Computed values

- CIn2Y6 in No. 225, substitutional silicon on the carbon site (SiC), 1 in 4: DFT-PBEsol energy of substitution 1.67 eV
- LaMg8Zn4 in No. 12, substitutional lithium on the magnesium site (LiMg) (12-fold site), 1 in 16: hybrid DFT (HSE06) (remark: doubtful: it includes the strain energy of another functional's geometry) energy of substitution -0.09 eV
- Hf3OZr in No. 221, substitutional nitrogen on the oxygen site (NO), 1 in 8: DFT (r2SCAN) energy of substitution 1.54 eV
- Zr2Ni2P3 in P-1, Pd substituting for Ni (site 1 of 2), 1 in 8: WC (remark: doubtful: it includes the strain energy of another functional's geometry) energy of substitution 0.49 eV
- As2GaIn2Sb in No. 119, substitutional hafnium on the indium site (HfIn), 1 in 10: MS-PBEl (remark: doubtful: it includes the strain energy of another functional's geometry) energy of substitution 0.79 eV
- AlInO2 in No. 166, substitutional germanium on the aluminum site (GeAl), 1 in 7: DFT-PBEsol (remark: doubtful: two programs disagree under PBEsol) energy of substitution 3.82 eV
- O7Si2V2 in No. 227, substitutional chlorine on the oxygen site (Cl_O) (next to 2 Si), 1 in 28: DFT-PBEsol energy of substitution 5.43 eV
- GaN, substitutional cobalt on the gallium site (CoGa), 1 in 18: hybrid DFT (HSE06) (remark: doubtful: it includes the strain energy of another functional's geometry) energy of substitution 2.52 eV
- NbCo5 in C2/c, Ni substituting for Co (next to 10 Co and 2 Nb), 1 in 30: DFT-PBEsol energy of substitution -0.08 eV
- HfZr2Se3Te3 in P3m1, S substituting for Te (site 3 of 3), 1 in 12: PET-OMat-S (machine-learned potential) (remark: doubtful: it includes the strain energy of another functional's geometry) energy of substitution -1.03 eV
- Al2Pd in No. 225, substitutional lead on the aluminum site (PbAl), 1 in 32: DFT-PBEsol (remark: doubtful) energy of substitution 1.19 eV
- Ba4P2S in No. 141, substitutional nitrogen on the phosphorus site (NP), 1 in 8: hybrid DFT (HSE06) (remark: doubtful: it includes the strain energy of another functional's geometry) energy of substitution 2.33 eV
- Ge2HfO8Sn in No. 12, substitutional nitrogen on the oxygen site (NO) (next to 1 Ge, 1 Hf and 1 Sn), 1 in 24: DFT (r2SCAN) energy of substitution 4.84 eV
- Sc2CoAl4Ge2 in I4/mmm, Si substituting for Ge, 1 in 8: r²SCAN+rVV10 energy of substitution 0.19 eV
- Ge3OZr5 in No. 162, substitutional hafnium on the zirconium site (HfZr) (8-fold site), 1 in 30: DFT (LDA) (remark: doubtful: it includes the strain energy of another functional's geometry) energy of substitution 0.15 eV
- In2Rb4S5 in No. 2, substitutional thallium on the indium site (TlIn) (site 2 of 2), 1 in 8: hybrid DFT (HSE06) (remark: doubtful: it includes the strain energy of another functional's geometry) energy of substitution 1.42 eV
- AsGa3PSb in No. 6, substitutional silicon on the gallium site (SiGa) (site 6 of 6), 1 in 12: DFT (LDA) (remark: doubtful: it includes the strain energy of another functional's geometry) energy of substitution 1.10 eV
- Pd2Ta in No. 71, substitutional antimony on the tantalum site (SbTa), 1 in 9: PET-OMAD-S (machine-learned potential) energy of substitution 0.70 eV
- Cd2MgO3 in No. 36, substitutional zinc on the cadmium site (ZnCd), 1 in 12: DFT-PBEsol energy of substitution -0.76 eV
- CuInY4 in No. 11, substitutional scandium on the yttrium site (ScY) (12-fold site), 1 in 16: DFT (LDA) (remark: doubtful: it includes the strain energy of another functional's geometry) energy of substitution 0.12 eV
- Ni2PdSc3 in No. 123, substitutional iron on the nickel site (FeNi), 1 in 8: MACE-MPA-0 (machine-learned potential) energy of substitution 0.74 eV
- Ga2MgSe2Te2 in No. 1, substitutional aluminum on the magnesium site (AlMg), 1 in 5: rev-vdW-DF2 (remark: doubtful: it includes the strain energy of another functional's geometry) energy of substitution 1.33 eV
- Ag2InMg2 in No. 127, substitutional zinc on the indium site (ZnIn), 1 in 6: r²SCAN+D3(BJ)-ATM (remark: doubtful) energy of substitution 0.53 eV
- TiHfCN in P4mm, V substituting for Ti (next to 5 C and 1 N), 1 in 12: hybrid DFT (HSE06) (remark: doubtful: it includes the strain energy of another functional's geometry) energy of substitution 1.49 eV